First-principles data

## alpha-quartz GeO2 in P3121, Hf on Ge's site next to interstitial H, charge 0, spin 1/2, about C1 symmetry, nucleus: Ge with 4 O at 1.76 to 2.18 Å, with the most spin
r2SCAN on HSE06 geometries results
remark: this charge is never the stable one; the isotropic part lacks core polarization
⁷³Ge isotropic HF parameter a: -546 MHz
b(⁷³Ge) (hyperfine tensor with A∥ = a + 2b): -14.4 MHz

## reaction AlH(dmap)* → Al(dmap)* + H* on Al-terminated NiAl(100), dmap: 1-dimethylamino-2-propoxide
harmonic transition-state theory on rev-vdW-DF2 results
remark: this method missed its lab check on barriers
decadic logarithm of the forward rate coefficient in s⁻¹ at 200 °C: 9.7
decadic logarithm of the forward rate coefficient in s⁻¹ at 300 °C: 10.3
decadic logarithm of the forward rate coefficient in s⁻¹ at 400 °C: 10.8
log₁₀(k_−1/s⁻¹), reverse step, per site with θ = 1 for each reacting adsorbate, T = 300 °C: 9.5